r²SCAN gives Re migration by the interstitial mechanism in Ti2CN [I41/amd] (an ordered alloy) a Bader charge of Re (in the lowest state) of 0.64 e, a magnetic moment of Re (in the lowest state) of 0 μB, a relaxation volume (in the lowest state) of 25.1 Å³, a shortest Re-C distance (in the lowest state) of 1.90 Å, a shortest Re-N distance (in the lowest state) of 1.91 Å and a shortest Re-Ti distance (in the lowest state) of 2.09 Å.
r²SCAN predicts that interstitial Re in amorphous Zr41Si11N48 (relaxed from the largest voids, mean over sites) (remark: a learned potential made the glass) has a Bader charge of Re (at the easiest hop's saddle) of -0.40 e, a Bader volume of Re (at the easiest hop's saddle) of 21.1 Å³, a magnetic moment of Re (at the easiest hop's saddle) of 0.1 μB and a distance from Re to its nearest atom (at the easiest hop's saddle) of 2.18 Å.
r²SCAN gives Re interstitial migration in MoP (molybdenum phosphide) [P-6m2, hexagonal] a Bader charge of Re (in the lowest state) of -0.34 e, a magnetic moment of Re (in the lowest state) of 0 μB, a relaxation volume (in the lowest state) of 24.9 Å³, a shortest Re-P distance (in the lowest state) of 2.18 Å and a shortest Re-Mo distance (in the lowest state) of 2.47 Å.
r²SCAN predicts that vacancy-mediated Re diffusion in RuSi (ruthenium monosilicide) [Pm-3m, cubic] (on Si's site, paired with a vacancy of Si) has a Bader charge of Re (at the transition state) of 0.05 e, a magnetic moment of Re (at the transition state) of 0 μB, a relaxation volume (at the transition state) of 2.2 Å³, a shortest Re-Ru distance (at the transition state) of 2.39 Å and a shortest Re-Si distance (at the transition state) of 2.45 Å.